Calculated properties

[PBEsol + Boltzmann transport with a constant mean free path] Mg2Hg (Pnma), geometry optimized at the r²SCAN level, axis convention b < a < c (remark: not checked against measurements): transverse orbital magnetoresistance Δρ/ρ (averaged over three axes, with field times mean free path at 100 T nm) = 5.1 %, transverse orbital magnetoresistance Δρ/ρ (averaged over three axes, with field times mean free path at 1000 T nm) = 89 %, longitudinal orbital magnetoresistance Δρ/ρ (averaged over three axes, with field times mean free path at 100 T nm) = 2.9 %, longitudinal orbital magnetoresistance Δρ/ρ (averaged over three axes, with field times mean free path at 1000 T nm) = 41 %